Calculated properties

When GaNbF$_{6}$ in P312, no. 149 is calculated with r2SCAN, the EFG tensor eigenvalue V$_{zz}$ for Ga is -1.28 ×10²¹ V/m², the EFG asymmetry parameter η at the Ga site is 0.00, the abs(C$_{Q}$) for Ga is 5.28 MHz, the frequency of the uppermost Ga NQR line is 2.64 MHz, the EFG tensor eigenvalue V$_{zz}$ for Nb is -1.53 ×10²¹ V/m² and the EFG asymmetry parameter η at the Nb site is 0.00.

We ran r2SCAN on Ti$_{12}$RhAl$_{3}$ in P4/mmm, no. 123 and found that its EFG tensor eigenvalue V$_{zz}$ for Rh is -3.47 ×10²¹ V/m² and its EFG asymmetry parameter η at the Rh site is 0.00.

We ran r2SCAN+rVV10 on GaAlSe$_{3}$ in Cc, no. 9 and found that its EFG tensor eigenvalue V$_{zz}$ for Ga is -5.18 ×10²¹ V/m², its EFG asymmetry parameter η at the Ga site is 0.28, its abs(C$_{Q}$) for Ga is 21.4 MHz, its frequency of the uppermost Ga NQR line is 10.8 MHz, its EFG tensor eigenvalue V$_{zz}$ for Al is -1.86 ×10²¹ V/m² and its EFG asymmetry parameter η at the Al site is 0.25.

We ran r2SCAN+U+rVV10 on NaYCoCl$_{6}$ in P$\bar{3}$1c, no. 163 and found that its EFG tensor eigenvalue V$_{zz}$ for Co is 8.17 ×10²¹ V/m², its EFG asymmetry parameter η at the Co site is 0.00, its abs(C$_{Q}$) for Co is 82.9 MHz, its frequency of the uppermost Co NQR line is 17.8 MHz, its EFG tensor eigenvalue V$_{zz}$ for Cl is -6.58 ×10²¹ V/m² and its EFG asymmetry parameter η at the Cl site is 0.71.

We ran r2SCAN on Y$_{2}$CuGaGe$_{2}$ in Pmm2, no. 25 and found that its EFG tensor eigenvalue V$_{zz}$ for Cu is 2.20 ×10²¹ V/m², its EFG asymmetry parameter η at the Cu site is 0.77, its abs(C$_{Q}$) for Cu is 11.7 MHz, its frequency of the uppermost Cu NQR line is 6.42 MHz, its EFG tensor eigenvalue V$_{zz}$ for Ga is 2.08 ×10²¹ V/m² and its EFG asymmetry parameter η at the Ga site is 0.30.

We ran r2SCAN on Ra$_{2}$PdO$_{4}$ in I4/mmm, no. 139 and found that its EFG tensor eigenvalue V$_{zz}$ for Ra is -0.20 ×10²¹ V/m² and its EFG asymmetry parameter η at the Ra site is 0.00.

We ran r2SCAN+rVV10 on C$_{6}$H$_{14}$MgN$_{8}$O$_{14}$ in P$\bar{1}$, no. 2 and found that its EFG tensor eigenvalue V$_{zz}$ for Mg is -0.48 ×10²¹ V/m², its EFG asymmetry parameter η at the Mg site is 0.40, its abs(C$_{Q}$) for Mg is 2.30 MHz and its frequency of the uppermost Mg NQR line is 0.670 MHz.

When BaNdCuO$_{2}$(BO$_{3}$) in P4bm, no. 100 is calculated with r2SCAN+U, the EFG tensor eigenvalue V$_{zz}$ for Ba is 8.02 ×10²¹ V/m², the EFG asymmetry parameter η at the Ba site is 0.00, the abs(C$_{Q}$) for Ba is 45.8 MHz, the frequency of the uppermost Ba NQR line is 22.9 MHz, the EFG tensor eigenvalue V$_{zz}$ for Cu is -10.2 ×10²¹ V/m² and the EFG asymmetry parameter η at the Cu site is 0.09.